Calculated properties

At the DD-RSH-CAM level, Cl on N's site in Si2ON2 [Cmc21] shows a minimum Cl–Si interatomic distance in charge state +2 of 2.10 angstrom, a chlorine displacement from the lattice site in the +2 charge state of 0.51 angstrom, a minimum Cl–Si interatomic distance in charge state 0 of 2.10 angstrom, a chlorine displacement from the lattice site in the 0 charge state of 2.01 angstrom, a minimum Cl–Si interatomic distance in charge state -1 of 2.48 angstrom and a chlorine displacement from the lattice site in the -1 charge state of 2.10 angstrom.